Simulation summary

hexagonal Ti2Ta3W2N8 [P-6m2] / DFT (r2SCAN) / formation energy -1.1 eV/atom
triclinic ordered In0.95Al0.05Sb0.2As0.8 [P1], (1-11) surface plane / DFT (r2SCAN) / specific surface energy 0.5 J/m²
trigonal In2Al4O9 [P-3c1] / DFT (r2SCAN) / incompressibility 224 GPa
trigonal Hf13Mo3N16 [P3m1] / DFT (r2SCAN) / net magnetization 0.0 Bohr magnetons per atom
hexagonal ErGaO3 [P63cm], H_i / the study of a defect (r2SCAN, against HSE06's band edges) / mid-gap defect formation energy in the most favourable chemical-potential limit 0.44 eV
Co2NiGe3 [Cmmm] / DFT (r2SCAN) (remark: the magnetic order is undecided) / net magnetization 0.0 Bohr magnetons per atom
Zn5O2F6 [P4332] / hybrid DFT (HSE06) / cell volume per atom 13 Å3/atom
MgMoN2 [P63/mmc], (10-14) surface / r2SCAN+rVV10 / specific surface energy 3.1 J/m²